Calculated properties

With r²SCAN+rVV10, we obtain for orthorhombic Rb2LiSrCl5 (space group Cmc21) an electron density of states mass of 0.48 m_e, an effective density of conduction states at 300 K of 8.4e+18 per cm³, a distance to the next conduction band of 0.08 eV, a hole mass of 11 m_e, a hole density of states mass of 10 m_e and an effective density of valence states at 300 K of 8e+20 per cm³.
Calculations on YMg5Au2 (space group Immm) with r²SCAN yield a field gradient Vzz (Y) of 8.89 ×10²¹ V/m² and a field gradient's asymmetry (Y) of 0.03.
With r²SCAN+rVV10, we obtain for rhombohedral K3Y3ZrTe8 (space group R-3m) an energy above hull of 27 meV/atom, a cohesive energy of 4.30 eV/atom, a density of 4.57 g/cm³ and a formation energy with spin-orbit coupling of -1.509 eV/atom.
Calculations on cubic Rb4PaU3S12 (space group Im-3m) with r²SCAN+rVV10 yield a sizes of spin moments (with spin-orbit coupling, U) of 1.09 μB.
With r²SCAN, we obtain for triclinic C9H7CrNO3 (space group P-1) a r2SCAN gap without the coupling of 3.18 eV.
Calculations on Ba3ScAl2O8 (space group C2/m) with r²SCAN yield an elastic constant (C44) of 49.2 GPa, an elastic constant (C55) of 39.2 GPa, an elastic constant (C66) of 74.7 GPa, an elastic constant (C15) of 1.0 GPa, an elastic constant (C25) of -8.2 GPa and an elastic constant (C35) of -17.8 GPa.
Calculations on cubic YNbAl4 (space group F-43m) with r²SCAN yield a states at the Fermi level of 0.087 per eV per atom.
Calculations on rhombohedral HoBiCd2O6 (space group R3) with r²SCAN (remark: 4f levels left out) yield an energy above hull of 0.0 meV/atom, a density of 8.36 g/cm³ and a formation energy with spin-orbit coupling of -1.807 eV/atom.
Calculations on orthorhombic Rb2MnSiS4 (space group Fddd) with r²SCAN+rVV10 yield an electron density of states mass of 9.5 m_e, an effective density of conduction states at 300 K of 7.4e+20 per cm³, a distance to the next conduction band of its spin of 0.00 eV, a hole mass of 9.4 m_e, a hole density of states mass of 8.5 m_e and an effective density of valence states at 300 K of 6.2e+20 per cm³.
Calculations on CsAg2ReBr8 (space group P-1) with HSE yield a theoretical band gap of 0.0 eV.
Calculations on cubic WBe22 (space group Fd-3m) with r²SCAN yield an interband ε2 (0.5 eV) of 45, an interband ε2 (0.75 eV) of 33, an interband ε2 (1 eV) of 28, an interband ε2 (1.25 eV) of 30, an interband ε2 (1.5 eV) of 31 and an interband ε2 (2 eV) of 31.
With r²SCAN, we obtain for cubic Mo2Fe21B6 (space group Fm-3m) a mean Bader basin volume (Mo) of 14.6 Å³, a mean Bader basin volume (Fe) of 10.6 Å³ and a mean Bader basin volume (B) of 8.7 Å³.